compound & system & functional & remark & stable charge with the Fermi level at the VBM of Si [e] & stable charge with the Fermi level at the CBM of Si [e] \\
\hline
a Si dangling bond (backed by two Si and one O) with P in place of the Si near the interface of Al2O3 on Si(001) & 0.6 Å into the Si from interface 1, the upper (001) face of Si against Al2O3 & HISS & one site in one model; shallow levels aren't counted; the defect moves or rebonds away from this site & 0.00 & -2 \\
interstitial H near the interface of SiO2 on Si(001) under 1.5% biaxial tension & 8.2 Å into the Si from interface 1, bonded to 2 Si at charge +1, bonded to 1 Si at charge -1 & TASK & one site in one model; shallow levels aren't counted & 1 & -1 \\
interstitial H near the interfaces of HfO2 over SiO2 on Si(110) & 5.2 Å into the amorphous HfO2 from interface 3, the second interface of SiO2 with HfO2, bonded to 1 O at charge +1, bonded to 2 Hf at charge -1 & HISS & one site in one model; shallow levels aren't counted; its depth differs with its charge & 1 & -1 \\
an N vacancy near the interface of Si4O5N2 on Si(001) & 0.4 Å into the amorphous Si4O5N2 from interface 1, at a site bonded to 3 Si & TASK & one site in one model; shallow levels aren't counted; the defect moves or rebonds away from this site & 1 & 0.00 \\
silicon monovacancy near the interface of Si3N4 with the (001) face of silicon & 1.1 Å into the Si from interface 2, at a site bonded to 2 N + 2 Si & r2SCAN meta-GGA & one site in one model; shallow levels aren't counted; includes a wider rearrangement of the stack & 2 & -2 \\
vacant O site near the junction of HfO2 with the (001) surface of Si & 3.2 Å into the amorphous HfO2 from interface 2, the lower (001) face of Si against HfO2, at a site bonded to 3 Hf & TASK & one site in one model; shallow levels aren't counted; a lower structure may be missing & 2 & 1 \\